{"compound": "reaction SiOFBr(g) + e⁻ → SiFBr⁺(g) + O⁻(g) + e⁻", "method": "r2SCAN-D4//ωB97X-D3(BJ)", "remark": "not checked against measurements", "thermochemical threshold energy at 0 K [eV]": 13.67}
{"compound": "gas-phase dissociative ionization e⁻ + SiMe3(CH2tBu) → SiMe2(CH2tBu)⁺ + CH3 + 2 e⁻", "method": "r2SCAN-D4//ωB97X-D3(BJ)", "remark": "not checked against measurements", "thermochemical threshold energy at 0 K [eV]": 9.54}
{"compound": "pristine β-Si3N4(0001)", "system": "C atom (in C2H6N; bonded to 3 H and N; one of 2 alike) of the adsorbed product of the step SiMe3(NMe2) → SiMe3* + NMe2*, adsorption density 0.67 nm⁻²", "method": "r2SCAN+rVV10", "remark": "the surface is metastable, as it has a lower form; the product may have lower forms", "shortest bond length C-H [Å]": 1.09, "longest bond length C-H [Å]": 1.10, "bond length C-N [Å]": 1.45, "height above the adsorbate-free surface's top heavy atom [Å]": 2.2}
{"compound": "cubic perovskite strontium titanate", "system": "point defect Ru(Ti)", "method": "hybrid DFT (HSE06)", "lowest stable charge [e]": -2}
{"compound": "process e⁻ + CH2SH → CH2 + SH⁻ (dissociative attachment, gas phase)", "system": "parent molecule: sulfanylmethyl radical", "method": "PBE0-D3(BJ)//ωB97X-D3(BJ)", "remark": "not checked against measurements", "thermochemical threshold energy at 0 K [eV]": 1.68}
{"compound": "Hf0.5Zr0.5O2, tetragonal, S.G. P42/nmc, cation sites 12.5% In and 12.5% Ta", "system": "fully relaxed, single Hf12Zr12In4Ta4O64 SQS", "method": "r2SCAN+rVV10", "remark": "not checked against measurements; the tetragonal cell is distorted, and is tetragonal only on average", "mean optical permittivity": 4.92}
{"compound": "reactant complex of the gas-phase reaction Al(CH3CH(CH3)O)(CH3)2 + cyclo[NHSiH2NHSiH2] → Al(cyclo[NSiH2NHSiH2])(CH3CH(CH3)O)(CH3) + CH4", "system": "singlet; second reactant: a molecular model of a silazane ring of two Si; surface modeled: silicon nitride", "method": "PW6B95-D3(BJ)//ωB97X-D3(BJ)", "remark": "not checked against measurements; a structure keeps a stray imaginary mode", "enthalpy at 298 K relative to the separated reactants [kJ/mol]": -94.1}
{"compound": "Ta3Ga2", "space_group": "P4/mbm, No. 127", "system": "after r2SCAN structural relaxation", "method": "r2SCAN + Boltzmann transport with a constant mean free path", "remark": "this method missed its lab check; so anisotropic that a polycrystal's value can lie far from the mean", "ordinary weak-field Hall coefficient at 295 K (negative if electron-like) (field along a) [×10⁻¹⁰ m³/C]": 4.91, "ordinary weak-field Hall coefficient at 295 K (negative if electron-like) (field along c) [×10⁻¹⁰ m³/C]": -2.92, "ordinary weak-field Hall coefficient at 295 K (negative if electron-like) (averaged over directions) [×10⁻¹⁰ m³/C]": 2.30}
{"compound": "low-density a-InGaZnO4 (ρ = 4.75 g/cm³)", "system": "O atom (neighbours Ga at 1.80 Å (which has 4 O), Ga at 1.92 Å (4 O), In at 2.24 Å (4 O); 1.96 Å from the defect) at an O vacancy (charge +1; the missing O was bonded to 1 In and 2 Ga; nearest metals In at 1.7 Å, Ga at 1.8 Å, Ga at 2.3 Å, Ga at 3.2 Å and Ga at 3.6 Å)", "method": "HSE06 on r2SCAN geometries", "remark": "a learned potential made the glass; this form is never the stable one in HSE06", "net s spin on the atom (in its PAW sphere) [electrons]": 0.006, "net p spin on the atom (in its PAW sphere) [electrons]": 0.041}
{"compound": "self-adatom on Ru(0001) precovered with 23.6 B atoms nm⁻²", "system": "slab cell with a surface area of 1.02 nm²", "method": "rev-vdW-DF2", "remark": "the layer has a lower arrangement that the search missed; the search may have missed a lower arrangement of the layer", "shortest bond from adsorbate Ru to surface B [Å]": 2.12, "shortest bond from adsorbate Ru to surface Ru [Å]": 2.55}
{"compound": "zinc-blende SiGe", "space_group": "F-43m", "system": "vacancy of Si, an ordered alloy, net spin 2 μB at charge 0 and 3 μB at charge -1, in a metastable form at charge 0", "method": "DD-r2SCAN", "remark": "the spin is unsure; such values missed their lab check", "relaxation energy (charge 0, from the geometry of charge -1) [eV]": 0.07, "Huang Rhys factor (charge 0, from the geometry of charge -1)": 7.3, "effective phonon energy (charge 0, along the 0/-1 configuration coordinate) [meV]": 10, "relaxation energy (charge -1, from the geometry of charge 0) [eV]": 0.11, "Huang Rhys factor (charge -1, from the geometry of charge 0)": 9.4, "effective phonon energy (charge -1, along the 0/-1 configuration coordinate) [meV]": 11}
{"compound": "the gas-phase dissociation SiMe2(iBu) → SiMe2 + iBu", "method": "B2GP-PLYP-D3(BJ)//ωB97X-D3(BJ)", "remark": "not checked against measurements", "bond dissociation energy at 0 K [eV]": 2.59}
{"compound": "amorphous In-Ga-Zn oxide (In:Ga:Zn = 1:3:6)", "system": "Zn atom (bonded to 4 O; to 3 O without the defect; 3.98 Å from the defect) at an O vacancy (charge 0; the missing O was bonded to 1 Ga and 3 Zn; nearest metals Zn at 1.4 Å, Zn at 1.6 Å, Zn at 2.0 Å, Ga at 2.5 Å and Zn at 2.9 Å)", "method": "HSE06 on r2SCAN geometries", "remark": "such values missed their lab check; a learned potential made the glass", "quadrupole coupling C_Q of ⁶⁷Zn [MHz]": 41.3}
{"compound": "h-BN-like AlN with 16.7% Ga substitution on the cation sublattice, layers constrained to be planar", "system": "fully relaxed, single Al40Ga8N48 SQS", "method": "r2SCAN+rVV10", "remark": "the same calculation in HSE06 missed its lab check", "calculated band gap (counting any defect levels) [eV]": 3.53}
{"compound": "wurtzite AlN", "space_group": "P63mc", "system": "Be on Al's site next to a vacancy of Al, in the lowest form on its migration path", "method": "DFT (PBEsol)", "remark": "the pair may not be bound; a rival form or path lies close; not checked against measurements", "lowest principal value of the elastic dipole (positive if it expands the crystal) (charge -4, Fermi level at the valence band top) [eV]": -23.9, "middle principal value of the elastic dipole (positive if it expands the crystal) (charge -4, Fermi level at the valence band top) [eV]": 21.0, "highest principal value of the elastic dipole (positive if it expands the crystal) (charge -4, Fermi level at the valence band top) [eV]": 21.8}
{"compound": "an O vacancy near the interface of amorphous Al2O3 on amorphous SiO2", "system": "5.4 Å into the amorphous Al2O3 from interface 2, at a site bonded to 2 Al", "method": "hybrid DFT (HSE06)", "remark": "one site in one model; a nearby site is lower; a lower state of another sort isn't counted; includes a wider rearrangement of the stack; not converged with the cell's size; a lower structure may be missing; this method missed its lab check; includes rebonding", "mass-weighted displacement ΔQ between the charge states (+2/0) [amu^½ Å]": 29.6}